Crystal  System  Method  Remark  Result
gas-phase dissociation InCl(OEt) → InCl + OEt  -  r2SCAN-D4//ωB97X-D3(BJ)  not checked against measurements; a structure keeps a stray imaginary mode  D_0 1.08 eV
Ir/Ir(111), single adatom at a B-type step with alternating Ir and Zn edge atoms  -  PBEsol  the same calculation in r2SCAN+rVV10 missed its lab check on metal adatoms; the adatom is metastable, as it's lower once it enters or rearranges the surface; the added element's arrangement is assumed  E_ads at the step foot (vs. free atom, negative = bound) -7.172 eV
TaCl₅ on amorphous SiO₂ with 4.1 OH/nm²  non-dissociative adsorption, θ = 0.69 nm⁻²  r2SCAN+rVV10  this method missed its lab check; one small patch, and a learned potential made the glass; the surface is metastable, as it has a lower form  ΔE_ads (negative means binding) -1.22 eV
gas-phase dissociation GeF4(thf)⁻ (in loosely held pieces) → GeF3(thf) + F⁻  thf: tetrahydrofuran  ωB97M-V//ωB97X-D3(BJ)  not checked against measurements  0 K dissociation energy 3.15 eV
free-standing (100) nanosheet of β-Ga₂O₃ (C2/m) containing 6 layers of cations  indexed on a 12.2 × 3.0 × 5.8 Å cell, 2×1 cell, with 1 × (O replaced by 2 F) on each face per 35 Å² cell  r2SCAN+rVV10  not checked against measurements  surface energy (mean of both faces, relative to the crystal and free HF and H2O at 0 K) 0.63 J/m2; energy relative to the bulk β (C2/m) phase and free HF and H2O at 0 K 116.6 meV per cation; substitution energy per O replaced with 2 F, relative to the clean slab, with HF as reactant and H₂O as by-product (negative if exothermic) -0.562 eV; vacuum-level difference ΔE_vac between the two sides (absolute value) 0.00 eV; ionization potential change ΔI compared with the bare slab (bulk valence band top to vacuum level, both faces averaged) 2.23 eV
subsurface interstitial N under the Al-terminated Al3Ta(110) surface  1.4 N atoms/nm², most stable site 2.15 to 4.3 Å deep  rev-vdW-DF2  -  Δr_max (host atoms) 0.15 Å; lattice distortion energy of the host 0.33 eV
a-InGaZnO₄ cooled at a rate of 3 × 10¹² K/s  O atom (bonded to 1 In, 1 Ga and 2 Zn; 2.82 Å from the defect) at interstitial H (charge +1; as a hydroxyl; nearest metals Ga at 2.3 Å, Zn at 2.4 Å, Zn at 2.5 Å, Ga at 2.6 Å and Zn at 3.2 Å)  LAK on r2SCAN geometries  such values missed their lab check; a learned potential made the glass  oxygen-17 quadrupolar coupling C_Q 2.35 MHz
amorphous 1:3:6 indium-gallium-zinc oxide  O atom (bonded to 2 In and 2 Zn; 2.76 Å from the defect) at an O vacancy holding one H (charge -1; as H on metal; the missing O was bonded to 1 In and 2 Zn; nearest metals Zn at 1.8 Å, In at 2.1 Å, Zn at 2.8 Å, Zn at 2.8 Å and Zn at 3.0 Å)  r²SCAN  not checked against measurements; a learned potential made the glass; it may ionize in a larger cell; metals trap two of the electrons, and in HSE06 such forms are almost never as stable as charge +1; without the cell's charged background, about 0.2 eV higher per unit of positive charge; with the core hole its sign may differ  initial-state O 1s core-level binding energy shift relative to the O average in the defect-free film -0.17 eV; change in the atom's initial-state O 1s binding energy on introducing the defect -0.05 eV
tetragonal (P42/nmc) HfO2 with Ge on 18.8% of the cation sites  stress-free, one quasi-random Hf26Ge6O64 cell  HSE06  not checked against measurements; the tetragonal cell is distorted, and is tetragonal only on average  theoretical energy gap (counting any defect levels) 5.69 eV
clean (1̄11) face of HfO₂ in the monoclinic phase  Cl atom (bonded to Zr, and to 2 Hf of the surface) of intact adsorbed ZrCl4, surface concentration Γ = 0.76 nm⁻²  HSE06 ΔSCF on r2SCAN+rVV10 geometries  not checked against measurements; partly dissociated, with a bond stretched by over 18%  ΔEB(Cl 2p3/2) relative to Zr-bonded Cl in ZrCl₄ gas -2.26 eV
amorphous In-Ga-Zn oxide (In:Ga:Zn = 2:1:1)  In atom (neighbours O at 2.14, 2.15, 2.17, 2.17 and 2.45 Å; nearest metal Ga at 3.16 Å; 2.24 Å from the defect) at an O vacancy (charge +1; the missing O was bonded to 3 In and 1 Zn; nearest metals In at 2.1 Å, Zn at 2.2 Å, In at 2.2 Å, In at 2.6 Å and Ga at 3.3 Å)  LAK on r2SCAN geometries  not checked against measurements; a learned potential made the glass; it may ionize in a larger cell; the isotropic part lacks core polarization; this form is never the stable one in HSE06  a_iso(¹¹⁵In) 1259 MHz; ¹¹⁵In HFCC (smallest-magnitude principal component) 1229 MHz; principal ¹¹⁵In hyperfine coupling constant of intermediate magnitude 1232 MHz; ¹¹⁵In A-tensor principal value (largest by absolute value) 1317 MHz
bare TiN(100)  bis(ethylcyclopentadienyl)ruthenium adsorbed on a full inhibitor layer of 1-hexyne (bound by BuCCH → C6H9* + ½ H2; 5.6 per nm²), 1.78 nm² cell  transition-state theory on optB88-vdW//r2SCAN+rVV10  not checked against measurements; with estimated vibrations  log10 of the rate coefficient for molecular desorption in s⁻¹ at 150 °C 11.0; log10 of the rate coefficient for molecular desorption in s⁻¹ at 250 °C 12.4